DFT results

w-AlN:Nd with Nd at 33.3% of cation sites, zero pressure, one Al$_{32}$Nd$_{16}$N$_{48}$ SQS, single-domain state by PBEsol (remark: the same calculation in r2SCAN+rVV10 missed its lab check) => piezoelectric coefficient d$_{33}$ 14.6 pm/V, piezoelectric coefficient d$_{31}$ -7.5 pm/V, piezoelectric coefficient d$_{15}$ -12.3 pm/V, d$_{33}$,f of a substrate-clamped film along the c axis 7.35 pm/V
interstitial H atom in the vicinity of the a-HfO$_2$/a-InGaZn$_4$O$_7$ interface, d = 3.4 Å from interface 1 into a-InGaZn$_4$O$_7$, bonding: 1 O (q = +1), 2 Zn (q = -1) by HSE06 (remark: one site in one model; one charge is only metastable; a charge may be bound only by the small cell; this method missed its lab check; includes rebonding) => offset ΔQ of the potential energy minima in the configuration coordinate diagram, +1/0 14.4 amu^½ Å